Si DB with Si_2O backbonding near the Al2O3/Si(001) interface (0.6 Å into the Si from interface 2, the lower (001) face of Si against Al2O3, total charge 0, reaction: Si• + HF → Si-F + H) was studied in r²SCAN+rVV10 (remark: one path at one site in one model; the released atom ends up bonded, not free; an end point may not be fully relaxed; more than one step, with one saddle converged; not checked against measurements), where its E_TS relative to neutral DB + HF(g) equals 0.65 eV.